First-principles data

With PBEsol+DMFT, we obtain for orthorhombic Al3Fe2Mn (space group Cmmm) (same cell size and shape as MnFe2Ga3) a maximum long-time d-shell magnetic moment in the paramagnetic phase of 2.517 μ_B and a highest instantaneous on-site magnetic moment of the d electrons of 2.910 μ_B.
With PBEsol+DMFT, we obtain for tetragonal MnPb4Se2Te3 (space group I4mm) (+1.2% isotropic strain within the (001) plane) (remark: not the ground state) a maximum long-time d-shell magnetic moment in the paramagnetic phase of 4.857 μ_B and a highest instantaneous on-site magnetic moment of the d electrons of 4.872 μ_B.
Calculations on γ′-tetracobalt nitride (external pressure of 8 GPa) with PBEsol+DMFT yield a maximum long-time d-shell magnetic moment in the paramagnetic phase of 1.676 μ_B and a highest instantaneous on-site magnetic moment of the d electrons of 1.896 μ_B.
Calculations on monoclinic AgCo4Ni3 (space group Cm) with PBEsol+DMFT yield a maximum long-time d-shell magnetic moment in the paramagnetic phase of 0.974 μ_B, a highest instantaneous on-site magnetic moment of the d electrons of 1.667 μ_B and a quasi-particle mass in units of the bare band mass of 2.423.